Simulation summary

## Ta3Ge2Si4 [C2], +1% axial strain in the [100] direction
PBEsol results
computed E_gap: 0.00 eV

## Zn2STe [P-4m2], biaxial ε∥ = -2.25%, (110) plane
PBE0@PBE results
computed E_gap: 2.46 eV
measured: unstrained ZnS0.5Te0.5 (alloy): band gap 2.36 eV

## 10H-ZnS, relaxed from P63mc polymorph 1
TASK results
computed E_gap: 3.93 eV
measured: ZnS (β (cubic)): band gap 3.6 eV (direct)

## RbO4Cl [F-43m], +2.4% biaxial strain in the (001) plane
PBE0@PBE results
computed E_gap: 7.71 eV

## Sb6SSe4Te4, sheet
PBEsol0 results
computed E_gap: 1.51 eV

## GeVCSn [R3m]
vdW-DF-cx results
computed E_gap: 0.00 eV

## ZnGeO2 [Cmc2_1], at a pressure of 1.5 GPa
HSE06@PBE results
remark: doubtful: the step to a band edge, which was taken from another method's bands, may not hold here
computed E_gap: 2.35 eV

## InScAl2O6 [P2_1/c], biaxial ε∥ = -0.5%, (001) plane
HSE06 results
computed E_gap: 3.55 eV

## Rb2Cs2PBr [R-3m], at the lattice parameters of Rb2Cs2PCl
PBE results
remark: doubtful: the gap is so narrow that the bands may be crossed or inverted
computed E_gap: 0.05 eV

## Ga3PAsSb [Cm]
GW (G0W0@PBE) results
computed E_gap: 0.85 eV

## bixbyite La2O3
LDA results
computed E_gap: 3.38 eV
measured: La2O3 (C-form, Ia-3): optical gap 5.6 eV (film, onset of strong absorption, UV absorption edge)

## Pb2FeTaO6 [P4/mmm], applied [110]–[001] shear of +5.4%
r2SCAN results
remark: not the ground state
computed E_gap: 0.00 eV

## HfZr2TiSe8 [Amm2]
TASK results
computed E_gap: 0.80 eV

## MoReSe4 [P-6m2], at a pressure of 1.5 GPa
PBE results
computed E_gap: 0.00 eV

## In3ScN4 [P-43m]
HSE06 results
computed E_gap: 1.88 eV

## Hf3ZrS6Se2 [Cm], ε_biax = +2.4% in the (100) plane, all other strains zero
vdW-DF-C09 results
computed E_gap: 0.68 eV